Calculated properties

Mg10Os4SiH24 (I4/m, no. 87), lithium dopant on a magnesium site; r²SCAN, against HSE06's band edges; dopant acceptor level above the valence-band top: 0.71 eV; defect's deepest level, from the nearer band edge: 0.71 eV